Calculated properties

transition-state theory on r2SCAN+rVV10 (no better than guessing on published processes) predicts that the initial uptake of MoOCl4 after the inhibitor acetic acid (100 Pa; a full layer wherever it stays) on bare TiN(100) versus amorphous SiO2 with 4.1 OH per nm² (precursor at 10 Pa) (remark: this method missed its lab check on sticking probabilities; first steps on ideal surfaces, not a film's selectivity; one patch of a glass that a learned potential made; the limits are for a further step that takes 1 s or no time; the slab has a lower form; this approach missed its lab check on selectivity; uptake on TiN(100) is rough) has a log₁₀ of uptake rate on TiN(100) over SiO2 (lower limit, 250 °C) of 12.1 and a log10 of the TiN(100)/SiO2 uptake rate ratio, upper limit, at 250 °C of 19.4.